Simulation summary

crystal, space group, case, theory, remark, result
LaAu₁₀Ag₂, #2, -, HSE, -, density of states within about 0.4 eV of the Fermi level 0.251 states/eV per atom
ScTiAl₆, #123, "silicon dopant on an aluminum site (next to 8 Al, 2 Sc and 2 Ti), 1 in 24", DFT-LDA, -, density of states within about 0.4 eV of the Fermi level 0.449 states/eV per atom
ZnWF6, R-3, -, r2SCAN+SOC, -, density of states within about 0.4 eV of the Fermi level 0.743 states/eV per atom
IrAl₃, #194, "palladium dopant on an iridium site, 12.5% Pd", HSE, -, density of states within about 0.4 eV of the Fermi level 0.190 states/eV per atom
ordered Hf₀.₁₂₅Zr₀.₈₇₅N, #187, "carbon dopant on a nitrogen site (site 2 of 4), 4.17% C", r²SCAN, -, density of states within about 0.4 eV of the Fermi level 0.256 states/eV per atom
ZrTi₂N₄, #63, "antimony dopant on a titanium site, 12.5% Sb", HSE12s, -, density of states within about 0.4 eV of the Fermi level 0.057 states/eV per atom
TiPd₁₂Sn₃, #123, -, GGA-PBEsol, -, density of states within about 0.4 eV of the Fermi level 0.338 states/eV per atom
BaCa4Pd5, P4/mmm, "Pt substituting for Pd (13-fold site), 1 in 20", r²SCAN, -, density of states within about 0.4 eV of the Fermi level 0.328 states/eV per atom
Pu₂BiSb, #123, -, PBEsol+SOC, -, "density of states within about 0.4 eV of the Fermi level 2.743 states/eV per atom; largest spin moment on one atom 4.675 μB; largest orbital moment on one atom, in size 3.009 μB; energy of mixing from PuBi and PuSb in the Fm-3m structure 6.729 meV/atom"
Ni₂Se₃, #167, "neutral vacant selenium site, 30-atom cell", HSE12, -, density of states within about 0.4 eV of the Fermi level 0.353 states/eV per atom
CoNi3Al4, C2/m, "Pt substituting for Co, 1 in 4", GGA-PBEsol, -, density of states within about 0.4 eV of the Fermi level 0.483 states/eV per atom; spin polarisation near the Fermi level -2.79 %; net spin moment of the cell 1.552 μB; largest spin moment on one atom 0.471 μB
Fe₃Ge, #221, "rhenium dopant on a germanium site, 1 in 8", GGA-PBEsol, doubtful, density of states within about 0.4 eV of the Fermi level 0.992 states/eV per atom; spin polarisation near the Fermi level -41.17 %; net spin moment of the cell 46.01 μB; largest spin moment on one atom 2.134 μB
ordered In₀.₈Ga₀.₂As, #87, -, GGA-PBEsol, -, density of states within about 0.4 eV of the Fermi level 0.505 states/eV per atom
MoFe4Pt, F-43m, -, r²SCAN, doubtful, density of states within about 0.4 eV of the Fermi level 0.666 states/eV per atom; spin polarisation near the Fermi level -26.54 %; largest spin moment on one atom 2.608 μB
V₂Cr₂GaSe₈, #44, -, GGA-PBEsol, -, density of states within about 0.4 eV of the Fermi level 0.443 states/eV per atom; spin polarisation near the Fermi level -35.26 %; largest spin moment on one atom 2.321 μB
Zr2PtGa3, P63/mmc, "neutral Ga-on-Pt antisite, 36-atom cell", r²SCAN, -, density of states within about 0.4 eV of the Fermi level 0.654 states/eV per atom
TaTi7N4, Imma, middle pair, r2SCAN+SOC, -, density of states within about 0.4 eV of the Fermi level 0.453 states/eV per atom
Ba₂Nb₅O₉, #123, "chlorine dopant on an oxygen site (site 1 of 4), 1 in 18", HSE, -, density of states within about 0.4 eV of the Fermi level 0.130 states/eV per atom
In4Se3S2, C2/m, -, BEEF-vdW, -, density of states within about 0.4 eV of the Fermi level 0.247 states/eV per atom
NpB₂C, #166, "neutral vacant carbon site, 24-atom cell", DFT-LDA, -, density of states within about 0.4 eV of the Fermi level 1.335 states/eV per atom; spin polarisation near the Fermi level 67.25 %; net spin moment of the cell 17.91 μB; largest spin moment on one atom 2.715 μB
In₃AlN₂As₂, #6, "neutral arsenic-on-aluminum antisite (4-fold site), 32-atom cell", r²SCAN, -, density of states within about 0.4 eV of the Fermi level 0.078 states/eV per atom
Ti₃InN₂, #194, "neutral vacant titanium site (6-fold site), 48-atom cell", HSE12, -, density of states within about 0.4 eV of the Fermi level 0.366 states/eV per atom
L12 titanium trialuminide, #221, "tungsten dopant on a titanium site, 25% W", rMS-RPBEl, -, density of states within about 0.4 eV of the Fermi level 0.609 states/eV per atom
Ca8PN4, F-43m, -, WC, "doubtful: the average over energy may be far from the value at the Fermi level itself, and can even change the other way", density of states within about 0.4 eV of the Fermi level 0.196 states/eV per atom
Zr₂TaSe₆, -, "neutral vacant zirconium site in a sheet, 36-atom cell", r2SCAN+SOC, -, density of states within about 0.4 eV of the Fermi level 0.102 states/eV per atom
MgLa₂Zn₃In₄, #115, "neutral vacant indium site (site 1 of 3), 30-atom cell", r²SCAN, -, density of states within about 0.4 eV of the Fermi level 0.368 states/eV per atom
Sc₆ZnAl₅, #65, -, HSE, -, density of states within about 0.4 eV of the Fermi level 0.345 states/eV per atom
SrLiAgAlSe₄, #5, -, GGA-PBEsol, -, density of states within about 0.4 eV of the Fermi level 0.332 states/eV per atom; energy of mixing from SrAg2AlSe4 and SrLi2AlSe4 in the I222 structure -18.21 meV/atom
Ta₃MoAs₃P, #8, "neutral vacant tantalum site (site 3 of 3), 24-atom cell", HSE, -, density of states within about 0.4 eV of the Fermi level 0.276 states/eV per atom
Pt₄SSe₅Te₂, #156, "phosphorus dopant on a selenium site (site 1 of 5), 1 in 15", r2SCAN+SOC, -, density of states within about 0.4 eV of the Fermi level 0.262 states/eV per atom
Pt3Al, Pm-3m, "Cd substituting for Al, 1 in 8", GGA-PBEsol, -, density of states within about 0.4 eV of the Fermi level 0.628 states/eV per atom
Ti6InBi, Amm2, "neutral Ti vacancy (site 4 of 4), 32-atom cell", HISS, "doubtful: the average over energy may be far from the value at the Fermi level itself, and can even change the other way", density of states within about 0.4 eV of the Fermi level 0.730 states/eV per atom